Calculated properties

When Sc₆TaZr (Pmm2) is calculated with MACE-MPA-0 (machine-learned potential), the shear modulus (Hill average) is 45.67 GPa, the Young's modulus (Hill average) is 111.5 GPa, the Poisson's ratio (Hill average) is 0.221, the longitudinal speed of sound in a polycrystal is 5.044 km/s, the transverse speed of sound in a polycrystal is 3.020 km/s and the elastic Debye temperature is 352.6 K.
When Bi₂CF₂ (P-3m1) is calculated with rVV10, the shear modulus (Hill average) is 29.10 GPa, the Young's modulus (Hill average) is 77.97 GPa, the elastic constant C11 is 126.5 GPa, the elastic constant C12 is 82.47 GPa, the elastic constant C13 is 58.41 GPa and the elastic constant C33 is 95.54 GPa.
We ran HSE on Br₄K₂Mn (I4/mmm) (on the lattice of Rb2MnBr4) and found that its shear modulus (Hill average) is 7.04 GPa, its Young's modulus (Hill average) is 17.80 GPa, its elastic constant C11 is 27.91 GPa, its elastic constant C12 is 5.35 GPa, its elastic constant C13 is 6.99 GPa and its elastic constant C33 is 19.45 GPa.
We ran PET-MAD-S 1.6 (machine-learned potential) on Al₂Lu₃NY₃ (Fmm2) and found that its shear modulus (Hill average) is 40.47 GPa, its Young's modulus (Hill average) is 101.3 GPa, its Poisson's ratio (Hill average) is 0.251, its longitudinal speed of sound in a polycrystal is 4.241 km/s, its transverse speed of sound in a polycrystal is 2.444 km/s and its elastic Debye temperature is 282.4 K.
When CaCu₂Ga (R-3m) is calculated with MACE-MPA-0 (machine-learned potential), the shear modulus (Hill average) is 26.46 GPa, the Young's modulus (Hill average) is 66.99 GPa, the elastic constant C11 is 133.1 GPa, the elastic constant C12 is 50.90 GPa, the elastic constant C13 is 10.93 GPa and the elastic constant C33 is 62.81 GPa.
When Hg₂S₇Zn₅ (I-4m2) is calculated with Stillinger-Weber (force field), the shear modulus (Hill average) is 21.73 GPa, the Young's modulus (Hill average) is 59.49 GPa, the elastic constant C11 is 112.9 GPa, the elastic constant C12 is 53.54 GPa, the elastic constant C13 is 61.75 GPa and the elastic constant C33 is 100.3 GPa.
When In3Ga4AlN8 (Pm) is calculated with PET-OMAD-S (machine-learned potential), the shear modulus (Hill average) is 75.19 GPa, the Young's modulus (Hill average) is 194.8 GPa, the Poisson's ratio (Hill average) is 0.295, the Vickers hardness (empirical estimate) is 11.35 GPa, the longitudinal speed of sound in a polycrystal is 6.461 km/s and the transverse speed of sound in a polycrystal is 3.482 km/s.
We ran PET-OMAD-S (machine-learned potential) on CHfSiTi (Pm) and found that its shear modulus (Hill average) is 87.75 GPa, its Young's modulus (Hill average) is 223.1 GPa, its Poisson's ratio (Hill average) is 0.271, its longitudinal speed of sound in a polycrystal is 5.910 km/s, its transverse speed of sound in a polycrystal is 3.312 km/s and its elastic Debye temperature is 457.2 K.
We ran MACE-MPA-0 (machine-learned potential) on Al₅Co₂Ni₂Rh (P4/mmm) and found that its shear modulus (Hill average) is 93.82 GPa, its Young's modulus (Hill average) is 240.5 GPa, its elastic constant C11 is 274.9 GPa, its elastic constant C12 is 139.7 GPa, its elastic constant C13 is 141.1 GPa and its elastic constant C33 is 258.6 GPa.
When NiRu₃W₂ (Cm) is calculated with MACE-MPA-0 (machine-learned potential), the shear modulus (Hill average) is 81.83 GPa, the Young's modulus (Hill average) is 221.7 GPa, the Poisson's ratio (Hill average) is 0.354, the longitudinal speed of sound in a polycrystal is 5.063 km/s, the transverse speed of sound in a polycrystal is 2.404 km/s and the elastic Debye temperature is 332.0 K.
We ran r²SCAN on Ca₂F₂Se (P-3m1) (on the lattice of Ca2SF2) and found that its shear modulus (Hill average) is 44.27 GPa, its Young's modulus (Hill average) is 113.4 GPa, its elastic constant C11 is 128.7 GPa, its elastic constant C12 is 52.85 GPa and its elastic constant C13 is 65.35 GPa.
When ordered Hg₀.₇₅Zn₀.₂₅Se₀.₅Te₀.₅ (R3m) is calculated with LDA, the shear modulus (Hill average) is 17.93 GPa, the Young's modulus (Hill average) is 49.30 GPa, the elastic constant C11 is 95.45 GPa, the elastic constant C12 is 52.93 GPa, the elastic constant C13 is 48.38 GPa and the elastic constant C33 is 101.2 GPa.